Simulation summary

## non-crystalline Ga-Zn oxide of metal composition Ga:Zn = 2:1, Ga atom (bonded to 4 O; 3.75 Å from the defect) at an O vacancy (charge +2; the missing O was bonded to 2 Ga and 1 Zn; nearest metals Zn at 2.2 Å, Ga at 2.7 Å, Ga at 3.3 Å, Ga at 3.5 Å and Zn at 3.5 Å)
LAK on r2SCAN geometries results
remark: such values missed their lab check; a learned potential made the glass
quadrupole interaction constant C_Q of the ⁷¹Ga nucleus: -13.6 MHz

## non-crystalline Ga-Zn oxide of metal composition Ga:Zn = 1:5, Ga atom (bonded to 4 O; 3.49 Å from the defect) at interstitial H (charge -1; as H on metal; nearest metals Zn at 1.6 Å, Zn at 1.7 Å, Zn at 3.1 Å, Zn at 3.5 Å and Ga at 3.5 Å)
HSE06 on r2SCAN geometries results
remark: such values missed their lab check; a learned potential made the glass; usually not the lowest form at this charge; includes a lasting rearrangement of the glass
quadrupole interaction constant C_Q of the ⁷¹Ga nucleus: -17.7 MHz

## amorphous In-Ga-Zn oxide (In:Ga:Zn = 1:1:2), Ga atom (bonded to 4 O at 1.82 to 1.86 Å) (the 3rd highest in coupling of 3 such), defect-free, quenched sample 7
HSE06 on r2SCAN geometries results
remark: such values missed their lab check; a learned potential made the glass
quadrupole interaction constant C_Q of the ⁷¹Ga nucleus: -15.2 MHz

## amorphous oxide with a metal composition of In:Ga:Zn = 2:3:1, Ga atom (bonded to 5 O; 3.67 Å from the defect) at an O vacancy (charge +2; the missing O was bonded to 1 In, 2 Ga and 1 Zn; nearest metals Zn at 2.2 Å, Ga at 2.3 Å, Ga at 2.3 Å, In at 2.5 Å and Ga at 3.3 Å)
HSE06 on r2SCAN geometries results
remark: such values missed their lab check; a learned potential made the glass; includes a lasting rearrangement of the glass
quadrupole interaction constant C_Q of the ⁷¹Ga nucleus: 13.1 MHz

## non-crystalline In-Ga oxide of metal composition In:Ga = 1:5, Ga atom (bonded to 6 O; to 5 O without the defect; 2.26 Å from the defect) at interstitial H (charge -1; as a hydroxyl; nearest metals Ga at 2.2 Å, Ga at 2.3 Å, Ga at 2.3 Å, Ga at 2.6 Å and Ga at 2.7 Å)
HSE06 on r2SCAN geometries results
remark: such values missed their lab check; a learned potential made the glass; metals trap two of the electrons, and in HSE06 such forms are almost never as stable as charge +1; includes a lasting rearrangement of the glass
quadrupole interaction constant C_Q of the ⁷¹Ga nucleus: 18.0 MHz

## Ga2O3 in the amorphous state, Ga atom (bonded to 4 O at 1.79 to 1.91 Å), defect-free, quenched sample 6
HSE06 on r2SCAN geometries results
remark: such values missed their lab check; a learned potential made the glass; the sign means little, as η is near 1
quadrupole interaction constant C_Q of the ⁷¹Ga nucleus: -20.6 MHz

## non-crystalline Ga-Zn oxide of metal composition Ga:Zn = 5:1, Ga atom (bonded to 4 O; 3.86 Å from the defect) at interstitial H (charge -1; as H on metal; nearest metals Ga at 1.6 Å, Ga at 2.3 Å, Ga at 2.6 Å, Ga at 3.0 Å and Ga at 3.2 Å)
LAK on r2SCAN geometries results
remark: such values missed their lab check; a learned potential made the glass; usually not the lowest form at this charge
quadrupole interaction constant C_Q of the ⁷¹Ga nucleus: 15.2 MHz

## non-crystalline In-Ga oxide of metal composition In:Ga = 2:1, Ga atom (bonded to 4 O; 2.77 Å from the defect) at an O vacancy with one H 2.6 Å away (charge -1; as H on metal; the missing O was bonded to 3 In and 1 Ga; the metals nearest to the vacant site are In at 1.7 Å, Ga at 2.2 Å, In at 2.2 Å, Ga at 2.5 Å and Ga at 3.5 Å)
LAK on r2SCAN geometries results
remark: such values missed their lab check; a learned potential made the glass; metals trap two of the electrons, and in HSE06 such forms are almost never as stable as charge +1; the sign means little, as η is near 1
quadrupole interaction constant C_Q of the ⁷¹Ga nucleus: -14.7 MHz

## amorphous oxide with a metal composition of In:Ga:Zn = 1:3:6, Ga atom (bonded to 4 O at 1.82 to 1.90 Å), defect-free, quenched sample 8
HSE06 on r2SCAN geometries results
remark: such values missed their lab check; a learned potential made the glass
quadrupole interaction constant C_Q of the ⁷¹Ga nucleus: 11.1 MHz

## amorphous oxide with a metal composition of In:Ga:Zn = 1:4:1, Ga atom (bonded to 5 O; to 4 O without the defect; 2.48 Å from the defect) at an O vacancy holding two H (charge +2; as one H on metal and a hydroxyl; the missing O was bonded to 2 Ga and 1 Zn; nearest metals Ga at 1.8 Å, Ga at 1.9 Å, Zn at 2.6 Å, Ga at 2.9 Å and Ga at 3.7 Å)
HSE06 on r2SCAN geometries results
remark: such values missed their lab check; a learned potential made the glass
quadrupole interaction constant C_Q of the ⁷¹Ga nucleus: 13.5 MHz

## non-crystalline In-Ga oxide of metal composition In:Ga = 1:2, Ga atom (bonded to 4 O; 3.08 Å from the defect) at an O vacancy holding one H (charge -1; as H on metal; the missing O was bonded to 1 In and 2 Ga; nearest metals Ga at 1.6 Å, In at 1.7 Å, Ga at 2.1 Å, Ga at 3.2 Å and Ga at 3.8 Å)
HSE06 on r2SCAN geometries results
remark: such values missed their lab check; a learned potential made the glass; metals trap two of the electrons, and in HSE06 such forms are almost never as stable as charge +1
quadrupole interaction constant C_Q of the ⁷¹Ga nucleus: 19.4 MHz

## non-crystalline Ga-Zn oxide of metal composition Ga:Zn = 1:1, Ga atom (bonded to 4 O; 3.85 Å from the defect) at interstitial H (charge -1; as H on metal; nearest metals Zn at 1.7 Å, Ga at 1.8 Å, Zn at 2.6 Å, Ga at 2.7 Å and Zn at 2.7 Å)
HSE06 on r2SCAN geometries results
remark: such values missed their lab check; a learned potential made the glass; usually not the lowest form at this charge
quadrupole interaction constant C_Q of the ⁷¹Ga nucleus: 13.5 MHz